Simulation summary

| Crystal | Case | Method | Remark | Log10 of the net rate per site in s⁻¹, ignoring competing reactions (150 °C) | Log10 of the net rate per site in s⁻¹, ignoring competing reactions (250 °C) | Log10 of the net rate per site in s⁻¹, ignoring competing reactions (350 °C) |
|---|---|---|---|---|---|---|
| amorphous SiO2 with 4.1 OH per nm² | reaction O-H* + Ru(EtCp)2 → O-Ru(EtCp)* + EtCpH (Ru(EtCp)2 = bis(ethylcyclopentadienyl)ruthenium) at a full inhibitor layer of (diethylamino)trimethylsilane (bound by SiMe3(NEt2) + H* → SiC3H9* + C4H11N; 2.8 per nm²), less one molecule per cell,, 1.45 nm² cell, gas at 10 Pa | transition-state theory on ωB97M-V//r²SCAN+rVV10 | not checked against measurements; one patch of a glass that a learned potential made; the slab has a lower form; with estimated vibrations | -24.8 | -20.7 | -17.9 |